First-principles data

Ta2C (P-3m1), Be migration by the interstitial mechanism / r2SCAN (remark: not checked against measurements) / migration barrier (within the (001) plane) 3.30 eV / upper bound on the migration barrier (in all three dimensions) 4.39 eV / solution energy at the highest saddle (against bulk Be) 5.22 eV
ScAl (Pm-3m, cubic), Hf diffusing by the vacancy mechanism, substituting for Sc, as a complex with a vacant Sc site / RPBE on r2SCAN geometries (remark: not checked against measurements; the whole cell distorts, so it may depend on the cell's size; activation energies built on it missed their lab check) / migration barrier (in all three dimensions) 1.49 eV / top of the highest hop in which the guest moves (above the lowest guest-vacancy pair) 1.49 eV
columbium (Im-3m, cubic), Hf diffusing by the vacancy mechanism, substituting for Nb, as a complex with a vacant Nb site / optB86b-vdW on r2SCAN geometries (remark: not checked against measurements) / migration barrier (in all three dimensions) 0.64 eV / top of the highest hop in which the guest moves (above the lowest guest-vacancy pair) 0.40 eV / solute-vacancy binding energy (positive if they attract) 0.34 eV
niobium disilicide (P6222, hexagonal), Rh diffusing interstitially / r2SCAN (remark: not checked against measurements) / migration barrier (along [100]) 1.78 eV / migration barrier (in all three dimensions) 2.11 eV / solution energy at the highest saddle (against bulk Rh) 3.65 eV